Calculated properties

We ran GGA-PBEsol on tetragonal ordered Cs0.5Rb0.5NaSe0.25S0.75 [I4mm] and found that its formation energy referenced to the P4mm phases of CsRbNa2S2 and CsRbNa2Se2 is 1.797 meV/atom and its hole eff. mass (directional harmonic avg.) is 1.164 m₀.
We ran HSE06 hybrid DFT on tetragonal ordered Cs0.5Rb0.5NaSe0.75S0.25 [I4mm] and found that its formation energy referenced to the P4mm phases of CsRbNa2S2 and CsRbNa2Se2 is 3.509 meV/atom.